{"formula": "delafossite PtCoO2(0001) on a rhombohedral Ba3As2O8(0001) substrate, fit 2", "xc": "r2SCAN+rVV10 with HSE06 band edges", "remark": "this method failed a lab check: a barrier's change between two metals on one substrate", "E_c − E_F at the interface [eV]": 2.84, "E_F − E_v at the interface [eV]": 3.43}